formula; symmetry; system; method; remark; Cd-C bond length (4 nearest C atoms) [Å]; force constant k of the Cd–C stretch (4 nearest C atoms) [eV/Å²]
cubic C; Fd3̄m; substitutional cadmium impurity, net charge -2 e; PBEsol; from a small supercell, whose images affect the defect strongly; 1.90; 26.9